First-principles data

- In1 O4 Rh1 Sr1 [P2_1/c]: r²SCAN D_calc 7.08 g/cm^3, decomposition energy (negative if stable) 18 meV per atom, cohesion energy 4.90 eV atom⁻¹
- Au3 Ni2 Y1 [Pc]: r²SCAN D_calc 13.28 g/cm^3, decomposition energy (negative if stable) 67 meV per atom, cohesion energy 4.39 eV atom⁻¹, DOS at EF 0.32 per eV per atom
- Co1 Ge1 Pd1 [Pnma]: r²SCAN D_calc 9.85 g/cm^3, decomposition energy (negative if stable) 94 meV per atom, cohesion energy 4.44 eV atom⁻¹, DOS at EF 0.39 per eV per atom
- HfPtAl [F-43m]: r²SCAN D_calc 11.21 g/cm^3, decomposition energy (negative if stable) 165 meV per atom, cohesion energy 6.16 eV atom⁻¹, DOS at EF 1.12 per eV per atom
- Cu3Te4Cl4 [Cmce]: r2SCAN+rVV10 D_calc 4.89 g/cm^3, decomposition energy (negative if stable) 40 meV per atom, cohesion energy 2.94 eV atom⁻¹
- SbS2F6 [P21/c]: r2SCAN+rVV10 D_calc 3.70 g/cm^3, decomposition energy (negative if stable) 5 meV per atom, cohesion energy 3.47 eV atom⁻¹
- Ge3 W4 [C2/m]: r²SCAN D_calc 11.92 g/cm^3, decomposition energy (negative if stable) 123 meV per atom, cohesion energy 6.09 eV atom⁻¹, DOS at EF 0.31 per eV per atom
- Cu3 Se5 W1 [P6_3/mmc]: r2SCAN+rVV10 D_calc 6.08 g/cm^3, decomposition energy (negative if stable) 284 meV per atom, cohesion energy 3.86 eV atom⁻¹, DOS at EF 0.46 per eV per atom
- Zr2Ge [P6222]: r²SCAN D_calc 7.02 g/cm^3, decomposition energy (negative if stable) 18 meV per atom, cohesion energy 5.88 eV atom⁻¹, DOS at EF 0.47 per eV per atom
- Pt3 Se2 [R32]: r2SCAN+rVV10 D_calc 13.30 g/cm^3, decomposition energy (negative if stable) 251 meV per atom, cohesion energy 4.83 eV atom⁻¹, DOS at EF 0.41 per eV per atom
- NiPtGeO5 [Cc]: r2SCAN+U D_calc 8.19 g/cm^3, decomposition energy (negative if stable) 71 meV per atom
- CaIr2O5 [P21/m]: r²SCAN D_calc 9.14 g/cm^3, decomposition energy (negative if stable) 61 meV per atom, cohesion energy 5.30 eV atom⁻¹, DOS at EF 0.30 per eV per atom
- Br6 Ga1 Ho1 [P2_1/c]: r2SCAN+rVV10 D_calc 4.42 g/cm^3, decomposition energy (negative if stable) 20 meV per atom
- LiCrB2O5(OH) [C2]: r2SCAN+U D_calc 3.55 g/cm^3, decomposition energy (negative if stable) 101 meV per atom
- Ag3Sb [Pmmn], no spin: r2SCAN+rVV10 D_calc 9.70 g/cm^3, cohesion energy 3.04 eV atom⁻¹, DOS at EF 0.193 per eV per atom [experiment: Ag3Sb (dyscrasite, Pmm2): density 9.712 g/cm³ (measured on natural mineral)]
- Ge2 W1 [I4/mmm]: r²SCAN D_calc 12.10 g/cm^3, cohesion energy 5.12 eV atom⁻¹, DOS at EF 0.194 per eV per atom [experiment: density 12.1 g/cm³ (MoSi2 type, X-ray density, Ge-rich limit of homogeneity range, X-ray powder diffraction)]
- ZnAl2SiN4 [I-4]: r²SCAN D_calc 4.10 g/cm^3, decomposition energy (negative if stable) 37 meV per atom, cohesion energy 5.32 eV atom⁻¹
- Co1 S2 [Pa-3]: r2SCAN+rVV10 D_calc 4.90 g/cm^3, cohesion energy 4.22 eV atom⁻¹, DOS at EF 0.318 per eV per atom [experiment: density 4.82 g/cm³ (cattierite, from X-ray cell)]
- Ba1 S6 Sb2 Sn1 [Pmn2_1]: r²SCAN D_calc 4.58 g/cm^3, decomposition energy (negative if stable) 122 meV per atom, cohesion energy 3.53 eV atom⁻¹
- FeCo2Os [Cmcm]: GGA-PBEsol D_calc 13.74 g/cm^3, decomposition energy (negative if stable) 49 meV per atom, DOS at EF 1.14 per eV per atom
- Fe1 Ni1 Y2 [I4_1md]: r²SCAN D_calc 5.70 g/cm^3, decomposition energy (negative if stable) 83 meV per atom, cohesion energy 4.50 eV atom⁻¹, DOS at EF 0.44 per eV per atom
- Fe2 Mg1 Y1 [R3m]: r²SCAN D_calc 4.84 g/cm^3, decomposition energy (negative if stable) 241 meV per atom, cohesion energy 3.61 eV atom⁻¹, DOS at EF 0.48 per eV per atom
- Cu2 Ga1 Ge1 [Cmcm]: r²SCAN D_calc 7.18 g/cm^3, decomposition energy (negative if stable) 64 meV per atom, cohesion energy 3.65 eV atom⁻¹, DOS at EF 0.22 per eV per atom
- Cr2 Ge2 Ti1 Zr1 [I4mm]: r²SCAN D_calc 6.57 g/cm^3, decomposition energy (negative if stable) 48 meV per atom, cohesion energy 4.69 eV atom⁻¹, DOS at EF 0.47 per eV per atom
- Ga2C [C2]: r²SCAN D_calc 5.12 g/cm^3, decomposition energy (negative if stable) 63 meV per atom, cohesion energy 4.37 eV atom⁻¹, DOS at EF 0.20 per eV per atom
- Fe2 Ga9 Ru1 Sc3 [P4/mmm]: r²SCAN D_calc 6.88 g/cm^3, decomposition energy (negative if stable) 31 meV per atom, cohesion energy 4.02 eV atom⁻¹, DOS at EF 0.41 per eV per atom
- Co2 Fe1 N1 Ti3 [Fd-3m]: r²SCAN D_calc 6.52 g/cm^3, decomposition energy (negative if stable) 25 meV per atom, cohesion energy 5.50 eV atom⁻¹, DOS at EF 0.50 per eV per atom
- Al5 Mg1 Ni1 [P2/m]: r²SCAN D_calc 3.18 g/cm^3, decomposition energy (negative if stable) 33 meV per atom, cohesion energy 3.68 eV atom⁻¹, DOS at EF 0.32 per eV per atom
- In1 N2 Y1 [Pnma]: r²SCAN D_calc 6.96 g/cm^3, decomposition energy (negative if stable) 172 meV per atom, cohesion energy 4.88 eV atom⁻¹
- Ba3 Cu2 Se4 Sr1 [I-42m]: r²SCAN D_calc 5.04 g/cm^3, decomposition energy (negative if stable) 175 meV per atom, cohesion energy 4.31 eV atom⁻¹, DOS at EF 0.21 per eV per atom
- Ta3Si [I-4]: r²SCAN D_calc 14.09 g/cm^3, decomposition energy (negative if stable) 27 meV per atom, cohesion energy 7.59 eV atom⁻¹, DOS at EF 0.52 per eV per atom [experiment: Ta3Si (PTi3 type, P42/n): density 14.11 g/cm³]
- Ir1 Se5 W1 [P-1]: r2SCAN+rVV10 D_calc 8.59 g/cm^3, decomposition energy (negative if stable) 55 meV per atom, cohesion energy 4.61 eV atom⁻¹, DOS at EF 0.20 per eV per atom